Q: What does HSE06 give for Ba3W2O9 in R-3m (at a pressure of 6 GPa) (remark: doubtful: two programs disagree under PBEsol)?
A: The shortest Ba–neighbor distance in the first coordination shell is 2.744 Å.